Simulation summary

r2SCAN+rVV10 gives cubic InLiRb$_{2}$Br$_{6}$ (Fm$\bar{3}$m, No. 225) a mean Bader charge (Rb) of 0.88 e, a mean Bader charge (Li) of 0.91 e, a mean Bader charge (In) of 1.56 e and a mean Bader charge (Br) of -0.70 e.
r2SCAN+rVV10 predicts that CsTlHgTe2 (P2/c) has a mean Bader charge (Cs) of 0.78 e, a mean Bader charge (Tl) of 0.34 e, a mean Bader charge (Hg) of 0.09 e and a mean Bader charge (Te) of -0.61 e.
r2SCAN gives tetragonal Rb$_{3}$SiF$_{7}$ (P4/mbm, No. 127) a mean Bader charge (Rb) of 0.92 e, a mean Bader charge (Si) of 3.41 e and a mean Bader charge (F) of -0.88 e.
r2SCAN gives monoclinic NpAgO$_{4}$ (P2$_{1}$/c, No. 14) a mean Bader charge (Ag) of 0.85 e, a mean Bader charge (Np) of 2.94 e and a mean Bader charge (O) of -0.95 e.
r2SCAN+rVV10 predicts that triclinic CH$_{7}$N$_{7}$O$_{4}$ (P$\bar{1}$, No. 2) has a mean Bader charge (C) of 1.83 e, a mean Bader charge (H) of 0.48 e, a mean Bader charge (O) of -0.52 e and a mean Bader charge (N) of -0.44 e.
r2SCAN gives tetragonal RuNb$_{8}$ (I4/mmm, No. 139) a mean Bader charge (Nb) of 0.17 e and a mean Bader charge (Ru) of -1.35 e.
r2SCAN predicts that monoclinic Bi$_{4}$Ti$_{3}$O$_{12}$ (BIT) (Cc, No. 9) has a mean Bader charge (Bi) of 2.00 e, a mean Bader charge (Ti) of 2.31 e and a mean Bader charge (O) of -1.24 e.
r2SCAN gives rhombohedral SrNa$_{2}$GeS$_{4}$ (R3c, No. 161) a mean Bader charge (Na) of 0.86 e, a mean Bader charge (Sr) of 1.58 e, a mean Bader charge (Ge) of 1.42 e and a mean Bader charge (S) of -1.18 e.
r2SCAN predicts that MgV3Ru4 (P4/mmm) has a mean Bader charge (Mg) of 1.57 e, a mean Bader charge (V) of 1.15 e and a mean Bader charge (Ru) of -1.25 e.
r2SCAN predicts that cubic Laves phase titanium diberyllide has a mean Bader charge (Ti) of 0.99 e and a mean Bader charge (Be) of -0.50 e.
r2SCAN+rVV10 predicts that orthorhombic ordered Rb$_{0.25}$K$_{0.5}$Li$_{0.25}$Cl (Cmcm, No. 63) has a mean Bader charge (Rb) of 0.87 e, a mean Bader charge (K) of 0.84 e, a mean Bader charge (Li) of 0.90 e and a mean Bader charge (Cl) of -0.86 e.
r2SCAN+rVV10 gives triclinic IrSe$_{2}$ (iridium(IV) selenide) (P$\bar{1}$, No. 2) a mean Bader charge (Ir) of 0.26 e and a mean Bader charge (Se) of -0.13 e.